compound, symmetry, system, theory, remark, result, measured
Ca7Bi2TeI6, P-31m, H_{i} center, "the study of a defect (r2SCAN, against HSE06's band edges)", -, "E_form (mid-gap Fermi level, growth conditions favoring the defect) 1.28 eV", -
skutterudite Rh2Ge3Se3, -, -, r2SCAN+rVV10, -, crystallographic density Dx 7.00 g/cm3; formation energy ΔEcp relative to the most competing phases -49 meV atom⁻¹; energy of cohesion 4.55 eV atom⁻¹, "RhGe1.5Se1.5 (alloy, skutterudite-type): density 7.03 g/cm³ (298 K, X-ray diffraction)"
La3Cu5, Cmcm, elements: metals, DFT (r2SCAN), another defect is cheaper, energy cost of the most favourable interchange of two atoms of different species 1.58 eV, -
La4Pt9Ga24(001), C2/m, -, DFT (r2SCAN), -, surface energy σ 1.14 J m-2, -
TiCo2Be, Fm-3m, -, DFT (r2SCAN), -, cell volume per atom 10.6 Å³ per atom, -
Cu2ReCl6, Pnn2, -, hybrid DFT (HSE06), -, calculated minimum direct band gap 2.39 eV; calculated band gap with SOC 2.28 eV, -
Zr2Cu2As3, P63/mmc, -, DFT (r2SCAN), -, ΔEf -0.78 eV atom⁻¹, -
HfI2Cl2, P2/c, -, r2SCAN+rVV10, -, crystallographic density Dx 4.86 g/cm3; formation energy ΔEcp relative to the most competing phases 6 meV atom⁻¹; energy of cohesion 4.03 eV atom⁻¹, -
rock-salt BaTe(100), -, -, r2SCAN+rVV10, -, ionization potential (semilocal DFT) 4.58 eV; electron affinity (semilocal DFT) 2.66 eV, "BaTe (cubic, Fm-3m): ionisation energy 4.8 eV (298 K, photoelectric threshold), electron affinity 1.43 eV (298 K)"
Ag2AuTaTe4, P-42m, -, HSE06 with spin-orbit coupling, -, "Eg,dir − Eg (HSE06+SOC) 0.57 eV; SOC-induced band gap narrowing (HSE06) 0.17 eV", -
Pb2Bi2O4Te, I4/mmm, orbitals: Bi O Pb Te, r2SCAN+rVV10, -, exfoliation energy (E_exf) 25.6 meV/Å²; monolayer VBM Bi(s) fraction 0.00 %; relative Bi-p weight at the valence band edge of the isolated layer 0.00 %; monolayer VBM O(s) fraction 0.00 %; relative O-p weight at the valence band edge of the isolated layer 0.00 %; monolayer VBM Pb(s) fraction 0.00 %, -
ErMo15C8, P1, -, DFT (r2SCAN), 4f moments left out, magnetization M 0.00 μB/atom, -